DFT results

Q: What does PET-OMat-S (machine-learned potential) give for BaMnO3 [R3m] (+4.5% biaxial strain in the (0001) plane)?
A: The energy difference ΔE with respect to the unstrained lattice is 35.65 meV atom⁻¹ and the average in-plane stress (tensile positive) is 8.462 GPa.

Task: estimate the DFT-PBE result for SnSi3 [P-4m2] (-1% equibiaxial strain in (110)).
Answer: energy difference ΔE with respect to the unstrained lattice 2.019 meV atom⁻¹ and average in-plane stress (tensile positive) -1.308 GPa

Task: estimate the DFT-PBEsol result for wurtzite cadmium monosulfide [P63mc] (-1.2% equibiaxial strain in (0001)).
Answer: energy difference ΔE with respect to the unstrained lattice 2.442 meV atom⁻¹ and average in-plane stress (tensile positive) -1.175 GPa

Q: What does PET-OMat-S (machine-learned potential) give for HfTiO4 [C2/m] (+3% biaxial strain in the (010) plane)?
A: The energy difference ΔE with respect to the unstrained lattice is 21.64 meV atom⁻¹ and the average in-plane stress (tensile positive) is 8.156 GPa.

Q: What does DFT-PBE give for ferroelectric LiTaO3 [R3c] (+2.4% biaxial strain in the (0001) plane, other dimensions held)?
A: The energy difference ΔE with respect to the unstrained lattice is 8.860 meV atom⁻¹ and the average in-plane stress (tensile positive) is 5.483 GPa.

Task: estimate the DFT-PBE result for NaYC2O6 [C2] (uniaxial strain ∥ [100]: +0.8%).
Answer: energy difference ΔE with respect to the unstrained lattice 0.134 meV atom⁻¹ and uniaxial tensile stress (negative in compression) 0.664 GPa

Q: What does DFT-PBEsol give for BaSrW2O8 [I-4] (+1.5% equibiaxial strain in (001))?
A: The energy difference ΔE with respect to the unstrained lattice is 2.124 meV atom⁻¹ and the average in-plane stress (tensile positive) is 1.750 GPa.

Q: What does DFT-PBEsol give for TiHf2O6 [C222] (+2.4% shear strain between [100] and [010])?
A: The energy difference ΔE with respect to the unstrained lattice is 0.678 meV atom⁻¹ and the shear component of the stress tensor is 0.401 GPa.

Q: What does SevenNet-l3i5 (machine-learned potential) give for Ni6BSi2 [P-62m] (+0.75% shear deformation between [1-100] and [11-20])?
A: The energy difference ΔE with respect to the unstrained lattice is 0.117 meV atom⁻¹ and the shear component of the stress tensor is 0.480 GPa.

Task: estimate the PET-MAD-S 1.6 (machine-learned potential) result for Co2InSb [P21] (uniaxial strain ∥ [001]: +1.5%).
Answer: energy difference ΔE with respect to the unstrained lattice 1.063 meV atom⁻¹ and uniaxial tensile stress (negative in compression) 1.462 GPa

Task: estimate the DFT (r2SCAN) result for Ge13Si [R3m] (+3% equibiaxial strain in (10-10)).
Answer: energy difference ΔE with respect to the unstrained lattice 19.98 meV atom⁻¹ and average in-plane stress (tensile positive) 4.397 GPa

Q: What does PET-OMat-S (machine-learned potential) give for MoFe2B4 [Immm] (+2.25% equibiaxial strain in (100))?
A: The energy difference ΔE with respect to the unstrained lattice is 14.60 meV atom⁻¹ and the average in-plane stress (tensile positive) is 11.75 GPa.

Q: What does PET-OMat-S (machine-learned potential) give for 10H-carborundum [P3m1] (-3.6% strain along the [0001] axis, no transverse cell relaxation)?
A: The energy difference ΔE with respect to the unstrained lattice is 23.81 meV atom⁻¹ and the uniaxial tensile stress (negative in compression) is -20.57 GPa.

Q: What does PET-OMat-S (machine-learned potential) give for VCr3Si4 [R3] (+1.6% equibiaxial strain in (0001))?
A: The energy difference ΔE with respect to the unstrained lattice is 6.532 meV atom⁻¹ and the average in-plane stress (tensile positive) is 5.120 GPa.

Q: What does PET-MAD-S 1.6 (machine-learned potential) give for TiSiC2 [P63mc] (-3% equibiaxial strain in (0001))?
A: The energy difference ΔE with respect to the unstrained lattice is 23.39 meV atom⁻¹ and the average in-plane stress (tensile positive) is -10.69 GPa.

Task: estimate the rev-vdW-DF2 result for ScGe2SbTe5 [P3m1] ((0001)-plane biaxial strain: -3%, cell clamped out of plane).
Answer: energy difference ΔE with respect to the unstrained lattice 18.61 meV atom⁻¹ and average in-plane stress (tensile positive) -3.583 GPa

Q: What does MACE-MPA-0 (machine-learned potential) give for an ultrathin sheet of WSeTe (strained +3% along both in-plane axes)?
A: The energy difference ΔE with respect to the unstrained lattice is 26.62 meV atom⁻¹ and the mean normal membrane stress (tension positive) is 3.988 N/m.

Q: What does PBE+D3(BJ) give for HfZrCl8 [P2] (+1.5% equibiaxial strain in (001))?
A: The energy difference ΔE with respect to the unstrained lattice is 0.814 meV atom⁻¹ and the average in-plane stress (tensile positive) is 0.462 GPa.

Task: estimate the CHGNet 0.3.0 (machine-learned potential) result for Ru4Ir [P-3m1] (-1.5% strain along the [0001] axis, no transverse cell relaxation).
Answer: energy difference ΔE with respect to the unstrained lattice 4.305 meV atom⁻¹ and uniaxial tensile stress (negative in compression) -6.465 GPa

Q: What does PET-OMat-S (machine-learned potential) give for Co2Pt3Ni [C2/m] (-1.5% equibiaxial strain in (001))?
A: The energy difference ΔE with respect to the unstrained lattice is 6.060 meV atom⁻¹ and the average in-plane stress (tensile positive) is -4.898 GPa.

Q: What does DFT-PBEsol give for wurtzite aluminium antimonide (+4.5% shear deformation between [1-100] and [0001])?
A: The energy difference ΔE with respect to the unstrained lattice is 4.141 meV atom⁻¹ and the shear component of the stress tensor is 1.004 GPa.

Task: estimate the DFT-PBEsol result for HfZrNb2O8 [Pmm2] (-1% equibiaxial strain in (001)).
Answer: energy difference ΔE with respect to the unstrained lattice 3.908 meV atom⁻¹ and average in-plane stress (tensile positive) -5.681 GPa

Q: What does PET-OMat-S (machine-learned potential) give for LiMnAsO4 [I-4] (+0.8% uniaxial strain along [001])?
A: The energy difference ΔE with respect to the unstrained lattice is 0.052 meV atom⁻¹ and the uniaxial tensile stress (negative in compression) is 0.159 GPa.

Q: What does DFT-PBEsol give for InGaAs2 [P3m1] (-1.6% equibiaxial strain in (0001))?
A: The energy difference ΔE with respect to the unstrained lattice is 5.467 meV atom⁻¹ and the average in-plane stress (tensile positive) is -2.209 GPa.

Q: What does PET-OMAD-S (machine-learned potential) give for Ag3VO4 (silver orthovanadate) [P-1] ((001)-plane biaxial strain: +3%, cell clamped out of plane)?
A: The energy difference ΔE with respect to the unstrained lattice is 9.049 meV atom⁻¹ and the average in-plane stress (tensile positive) is 2.973 GPa.

Q: What does rigid-ion Morse (force field) give for BaCa3O4 [C2/m] (-0.75% biaxial strain in the (010) plane)?
A: The energy difference ΔE with respect to the unstrained lattice is 0.885 meV atom⁻¹ and the average in-plane stress (tensile positive) is -1.264 GPa.

Task: estimate the DFT-PBEsol result for AgReO4 (silver(I) perrhenate) [I41/a] (+3.6% equibiaxial strain in (100)).
Answer: energy difference ΔE with respect to the unstrained lattice 5.899 meV atom⁻¹ and average in-plane stress (tensile positive) 1.884 GPa

Q: What does PET-MAD-S 1.6 (machine-learned potential) give for Cd7Si [P4/mmm] (+1% uniaxial strain along [001])?
A: The energy difference ΔE with respect to the unstrained lattice is 0.335 meV atom⁻¹ and the uniaxial tensile stress (negative in compression) is 0.509 GPa.

Q: What does Stillinger-Weber (force field) give for Cd2HgS3 [I-4m2] (-1% equibiaxial strain in (001))?
A: The energy difference ΔE with respect to the unstrained lattice is 1.693 meV atom⁻¹ and the average in-plane stress (tensile positive) is -1.097 GPa.

Task: estimate the optB88-vdW result for Hf2ZrTiSe8 [P-3m1] (+1.2% equibiaxial strain in (0001)).
Answer: energy difference ΔE with respect to the unstrained lattice 2.947 meV atom⁻¹ and average in-plane stress (tensile positive) 1.512 GPa

Task: estimate the DFT-PBEsol result for In3GaAl2Sb6 [P-4m2] (-2% biaxial strain in the (001) plane) (remark: doubtful).
Answer: energy difference ΔE with respect to the unstrained lattice 5.737 meV atom⁻¹

Q: What does DFT-PBEsol give for RbPb2PBr2 [P-6m2] (-2% equibiaxial strain in (0001))?
A: The energy difference ΔE with respect to the unstrained lattice is 4.222 meV atom⁻¹ and the average in-plane stress (tensile positive) is -1.060 GPa.